Computed values

At the r2SCAN ΔSCF level, the nearest metal to an H on metal at an O vacancy holding one H (charge +1) in InGaZnO4 in the amorphous phase (remark: not checked against measurements; a learned potential made the glass; without the cell's charged background, about 0.2 eV higher per unit of positive charge; some sites aren't minima in HSE06; some sites include a lasting rearrangement of the glass) shows a mean shift in In 3d core-electron binding energy (ΔCEBE) across 9 sites where the atom is indium, measured from that element's average in the defect-free film of 0.19 eV, a ΔEB(In 3d) relative to the In average in the defect-free film (minimum of 9 In sites) of -0.06 eV, a ΔBE(In 3d) relative to the In mean in the defect-free film (max of 9 In sites) of 0.66 eV, an average In 3d BE shift for the 4 sites with 4 O and 1 H nearest neighbors (vs. the In mean in the defect-free film) of 0.36 eV, an average In 3d BE shift for the 4 sites with 5 O and 1 H nearest neighbors (vs. the In mean in the defect-free film) of 0.05 eV and a mean shift in Zn 2p core-electron binding energy (ΔCEBE) across 17 sites where the atom is zinc, measured from that element's average in the defect-free film of 0.35 eV.